DFT results

We ran r2SCAN on GdNbRu2 in P4/mmm and found that its depth of absorption at 30.4 nm by TDDFT is 9.4 nm, its depth of absorption at 58.4 nm by TDDFT is 8.0 nm, its reflectance at 30.4 nm by TDDFT is 3.11 % and its reflectance at 58.4 nm by TDDFT is 9.3 %. When ordered ZnSe0.8S0.2 in R3m is calculated with r2SCAN, the depth of absorption at 30.4 nm by TDDFT is 55.0 nm, the depth of absorption at 58.4 nm by TDDFT is 19.9 nm, the reflectance at 30.4 nm by TDDFT is 0.19 % and the reflectance at 58.4 nm by TDDFT is 4.6 %. When HfPt5P in P4/mmm is calculated with r2SCAN, the depth of absorption at 30.4 nm by TDDFT is 8.3 nm, the depth of absorption at 58.4 nm by TDDFT is 5.7 nm, the reflectance at 30.4 nm by TDDFT is 3.3 % and the reflectance at 58.4 nm by TDDFT is 19.7 %. We ran r2SCAN on CuBSeS in Cc and found that its depth of absorption at 30.4 nm by TDDFT is 56.7 nm, its depth of absorption at 58.4 nm by TDDFT is 12.2 nm, its reflectance at 30.4 nm by TDDFT is 0.40 % and its reflectance at 58.4 nm by TDDFT is 15.7 %. When rock-salt ThN in Fm-3m is calculated with r2SCAN, the depth of absorption at 30.4 nm by TDDFT is 21.5 nm, the depth of absorption at 58.4 nm by TDDFT is 7.5 nm, the reflectance at 30.4 nm by TDDFT is 2.19 % and the reflectance at 58.4 nm by TDDFT is 8.5 %. We ran r2SCAN on copper disulfide in Pa-3 and found that its depth of absorption at 30.4 nm by TDDFT is 48.4 nm, its depth of absorption at 58.4 nm by TDDFT is 11.4 nm, its reflectance at 30.4 nm by TDDFT is 0.38 % and its reflectance at 58.4 nm by TDDFT is 20.0 %. We ran r2SCAN on Fe4AlGe in C2/m and found that its depth of absorption at 30.4 nm by TDDFT is 25.4 nm, its depth of absorption at 58.4 nm by TDDFT is 12.4 nm, its reflectance at 30.4 nm by TDDFT is 0.50 % and its reflectance at 58.4 nm by TDDFT is 13.4 %. We ran r2SCAN on Ta3Pt4 in I4/mmm and found that its depth of absorption at 30.4 nm by TDDFT is 7.0 nm, its depth of absorption at 58.4 nm by TDDFT is 5.9 nm, its reflectance at 30.4 nm by TDDFT is 2.94 % and its reflectance at 58.4 nm by TDDFT is 19.5 %. We ran r2SCAN on Ca2Pt2Ag in Immm and found that its depth of absorption at 30.4 nm by TDDFT is 11.1 nm, its depth of absorption at 58.4 nm by TDDFT is 12.8 nm, its reflectance at 30.4 nm by TDDFT is 2.49 % and its reflectance at 58.4 nm by TDDFT is 3.4 %. We ran r2SCAN on YMnIr in Imma and found that its depth of absorption at 30.4 nm by TDDFT is 13.8 nm, its depth of absorption at 58.4 nm by TDDFT is 11.5 nm, its reflectance at 30.4 nm by TDDFT is 1.92 % and its reflectance at 58.4 nm by TDDFT is 5.5 %. When CuSn4S8 in F-43m is calculated with r2SCAN, the depth of absorption at 30.4 nm by TDDFT is 63.5 nm, the depth of absorption at 58.4 nm by TDDFT is 22.7 nm, the reflectance at 30.4 nm by TDDFT is 0.15 % and the reflectance at 58.4 nm by TDDFT is 6.2 %. We ran r2SCAN on Na2ZnSi2O6 in C2/c and found that its depth of absorption at 30.4 nm by TDDFT is 23.1 nm, its depth of absorption at 58.4 nm by TDDFT is 11.2 nm, its reflectance at 30.4 nm by TDDFT is 0.45 % and its reflectance at 58.4 nm by TDDFT is 5.4 %. We ran r2SCAN on FeRhS4 in P21/c and found that its depth of absorption at 30.4 nm by TDDFT is 33.9 nm, its depth of absorption at 58.4 nm by TDDFT is 7.0 nm, its reflectance at 30.4 nm by TDDFT is 0.67 % and its reflectance at 58.4 nm by TDDFT is 30.6 %. We ran r2SCAN on W3Si4 in I4/mmm and found that its depth of absorption at 30.4 nm by TDDFT is 32.7 nm, its depth of absorption at 58.4 nm by TDDFT is 10.3 nm, its reflectance at 30.4 nm by TDDFT is 0.15 % and its reflectance at 58.4 nm by TDDFT is 53.2 %. When LiBa2RuO6 in Fm-3m is calculated with r2SCAN, the depth of absorption at 30.4 nm by TDDFT is 20.2 nm, the depth of absorption at 58.4 nm by TDDFT is 4.5 nm, the reflectance at 30.4 nm by TDDFT is 1.38 % and the reflectance at 58.4 nm by TDDFT is 17.8 %. When CuNi4S8 in F-43m is calculated with r2SCAN, the depth of absorption at 30.4 nm by TDDFT is 52.8 nm, the depth of absorption at 58.4 nm by TDDFT is 9.6 nm, the reflectance at 30.4 nm by TDDFT is 0.40 % and the reflectance at 58.4 nm by TDDFT is 21.7 %. When LaNi4Cu in P-6m2 is calculated with r2SCAN, the depth of absorption at 30.4 nm by TDDFT is 19.2 nm, the depth of absorption at 58.4 nm by TDDFT is 8.0 nm, the reflectance at 30.4 nm by TDDFT is 1.17 % and the reflectance at 58.4 nm by TDDFT is 8 %. We ran r2SCAN on Mn3Co20B6 in Fm-3m and found that its depth of absorption at 30.4 nm by TDDFT is 18.5 nm, its depth of absorption at 58.4 nm by TDDFT is 6.4 nm, its reflectance at 30.4 nm by TDDFT is 1.05 % and its reflectance at 58.4 nm by TDDFT is 20.2 %. When CaS in F-43m is calculated with r2SCAN, the depth of absorption at 30.4 nm by TDDFT is 32.6 nm, the depth of absorption at 58.4 nm by TDDFT is 37.9 nm, the reflectance at 30.4 nm by TDDFT is 1.04 % and the reflectance at 58.4 nm by TDDFT is 1 %. When SrVS3 in Cmc2_1 is calculated with r2SCAN, the depth of absorption at 30.4 nm by TDDFT is 59.1 nm, the depth of absorption at 58.4 nm by TDDFT is 15.4 nm, the reflectance at 30.4 nm by TDDFT is 0.35 % and the reflectance at 58.4 nm by TDDFT is 5.5 %. When VP2 in C2/m is calculated with r2SCAN, the depth of absorption at 30.4 nm by TDDFT is 55.7 nm, the depth of absorption at 58.4 nm by TDDFT is 12.6 nm, the reflectance at 30.4 nm by TDDFT is 0.17 % and the reflectance at 58.4 nm by TDDFT is 37.7 %. When YMn2Si2 in I4/mmm is calculated with r2SCAN, the depth of absorption at 30.4 nm by TDDFT is 20.1 nm, the depth of absorption at 58.4 nm by TDDFT is 27.3 nm, the reflectance at 30.4 nm by TDDFT is 0.98 % and the reflectance at 58.4 nm by TDDFT is 5.6 %. We ran r2SCAN on URuSi in Pnma and found that its depth of absorption at 30.4 nm by TDDFT is 17.1 nm, its depth of absorption at 58.4 nm by TDDFT is 8.9 nm, its reflectance at 30.4 nm by TDDFT is 1.56 % and its reflectance at 58.4 nm by TDDFT is 10.3 %. We ran r2SCAN on hexagonal pentatitanium trisilicide and found that its depth of absorption at 30.4 nm by TDDFT is 9.7 nm, its depth of absorption at 58.4 nm by TDDFT is 40.0 nm, its reflectance at 30.4 nm by TDDFT is 1.52 % and its reflectance at 58.4 nm by TDDFT is 9.2 %. We ran r2SCAN on AlSiCN in P3m1 and found that its depth of absorption at 30.4 nm by TDDFT is 43.0 nm, its depth of absorption at 58.4 nm by TDDFT is 10.0 nm, its reflectance at 30.4 nm by TDDFT is 0.74 % and its reflectance at 58.4 nm by TDDFT is 32.6 %. We ran r2SCAN on Ti2CuAl5 in Pbam and found that its depth of absorption at 30.4 nm by TDDFT is 26.6 nm, its depth of absorption at 58.4 nm by TDDFT is 55.4 nm, its reflectance at 30.4 nm by TDDFT is 0.27 % and its reflectance at 58.4 nm by TDDFT is 4.55 %. We ran r2SCAN on CdZnSi2P4 in I-4 and found that its depth of absorption at 30.4 nm by TDDFT is 48.7 nm, its depth of absorption at 58.4 nm by TDDFT is 27.3 nm, its reflectance at 30.4 nm by TDDFT is 0.18 % and its reflectance at 58.4 nm by TDDFT is 5.9 %. When Ti3WC4 in R-3m is calculated with r2SCAN, the depth of absorption at 30.4 nm by TDDFT is 14.4 nm, the depth of absorption at 58.4 nm by TDDFT is 5.6 nm, the reflectance at 30.4 nm by TDDFT is 0.73 % and the reflectance at 58.4 nm by TDDFT is 30.5 %. We ran r2SCAN on Mn3Ga2Al2 in C2/m and found that its depth of absorption at 30.4 nm by TDDFT is 34.9 nm, its depth of absorption at 58.4 nm by TDDFT is 22.8 nm, its reflectance at 30.4 nm by TDDFT is 0.23 % and its reflectance at 58.4 nm by TDDFT is 5.2 %. We ran r2SCAN on Hf3NbC4 in R-3m and found that its depth of absorption at 30.4 nm by TDDFT is 6.7 nm, its depth of absorption at 58.4 nm by TDDFT is 7.6 nm, its reflectance at 30.4 nm by TDDFT is 3.23 % and its reflectance at 58.4 nm by TDDFT is 29.8 %. We ran r2SCAN on CoRuS4 in P2_1/c and found that its depth of absorption at 30.4 nm by TDDFT is 41.2 nm, its depth of absorption at 58.4 nm by TDDFT is 7.1 nm, its reflectance at 30.4 nm by TDDFT is 0.63 % and its reflectance at 58.4 nm by TDDFT is 31.8 %. When Tl6TeO12 in R-3 is calculated with r2SCAN, the depth of absorption at 30.4 nm by TDDFT is 10.1 nm, the depth of absorption at 58.4 nm by TDDFT is 9.0 nm, the reflectance at 30.4 nm by TDDFT is 1.51 %, the reflectance at 58.4 nm by TDDFT is 6.8 % and the depth of absorption at 30.4 nm over that at 58.4 nm is 1.12.